Calculated properties

Task: estimate the DFT-r2SCAN result for Ni2BeSi [Fm-3m].
Answer: ρ 6.55 g/cm³, energy relative to competing phases -26 meV per atom, cohesive energy 4.96 eV atom⁻¹ and electronic density of states at the Fermi level N(EF) 0.39 per eV per atom

Task: estimate the DFT-r2SCAN result for SrPd₅As₃ [Cmcm, no. 63].
Answer: heat of formation -0.64 eV atom⁻¹

Q: What does DFT-r2SCAN give for Y₃Au₇Ga₄ [C2/m, no. 12]?
A: The compression modulus is 113 GPa.

Q: What does DFT-HSE06 give for shirokshinite (KNaMg₂Si₄O₁₀F₂)?
A: The computed smallest direct gap is 7.28 eV.